Simulation summary

We ran r2SCAN on HSE06 geometries on the Mg_{Si}-P_{C} associate in 4H-SiC (4H, charge +2, S=3/2, C_k and Si_k sites, nearly C_3v-symmetric) (remark: such values missed their lab check; not corrected for spin contamination) and found that its axial ZFS DSS from the spin-spin interaction alone is 560 MHz and its unsigned ZFS E value (electron spin dipolar term only) is 0.00 MHz.